Computed values

At the GGA-PBE level, an atomically thin sheet of NbMoReS₆ shows an EA of 4.52 eV.
According to GGA-PBE, ordered Ge₀.₅Sn₀.₅C in R3m has a volume of 14.8 A^3/atom.
According to PBE+D3(BJ), a neutral native S interstitial in WSSe in P6̄m2 (36-atom host supercell) has a maximum atomic displacement in the host lattice of 1.496 Å.
At the HSE06@PBE level, a sheet of β-GaS in P63/mmc (3 layers) shows an EA of 3.73 eV.
According to r2SCAN meta-GGA, the (100) surface of ZrTiN in Pmn21 (4.8 Å film) has a WF of 3.35 eV.
At the r2SCAN meta-GGA level, Bi substituting for Te in cadmium telluride (CdTe) (site fraction 1/16) shows an a of 6.565 Å, an average distance from the dopant site to its 4 nearest neighbors of 2.844 Å and a volumetric strain based on volume per atom of 0.330 %.
At the r2SCAN meta-GGA level, PdCuSn₂ in R3 shows a calculated VBM–CBM gap of 0.00 eV.
Experimentally, Li (bcc, Im-3m) has a work function of 2.93 eV (298 K). According to GGA-PBE, a body-centered cubic lithium(110) slab (7.3 Å thick film) has a WF of 3.32 eV.
According to GGA-PBE, a neutral N monovacancy (next to 3 Sc and 3 Y) in YSc₂InN₄ in R3m (32-atom host supercell) has a mean outward NN displacement Δr around the defect of 0.066 Å and a maximum atomic displacement in the host lattice of 0.082 Å.
Experiment gives MgO (Fm-3m) an ionisation energy of 6.7 eV (MIES). According to GGA-PBEsol, the (001) surface plane of magnesium oxide (MgO) (8.4 Å thick film) has a valence band maximum below the vacuum level of 5.27 eV.
At the HSE06 hybrid DFT level, Sb₂SSeTe in R3m shows a calculated VBM–CBM gap of 0.95 eV.
At the HSE06@PBE level, GeSi₁₁ in P1 shows a calculated VBM–CBM gap of 1.15 eV.
As measured, the (110) surface of GaAs (F-43m) has a surface energy of 0.86 J/m² (zinc-blende, (110) face). According to MS2, the (110) surface plane of gallium arsenide (GaAs) (4.1 Å thick film) (remark: doubtful: it includes the strain energy of another functional's geometry) has an E_surf of 0.57 J/m^2.
At the MACE-MPA-0 (machine-learned potential) level, the (11-20) surface of KSn2AsBr2 in P-6m2 (8.3 Å film) shows an E_surf of 0.22 J/m^2.
As measured, In2O3 (R-3c) has an optical gap of 3.7 eV (corundum (α)). According to revPBE+D3(BJ), corundum-type In2O3 in R-3c has a calculated largest eigenvalue gap in the neighborhood of the Fermi level of 1.245 eV and a calculated energy separation between the highest filled and lowest empty states of 1.245 eV.
At the GGA-PBE level, Cu substituting for Co in cobalt carbonate (CoCO₃) in R3̄c (site fraction 1/8) shows an a of 4.686 Å, a lattice constant c of 15.05 Å, an average distance from the dopant site to its 6 nearest neighbors of 2.170 Å and a volumetric strain based on volume per atom of 0.051 %.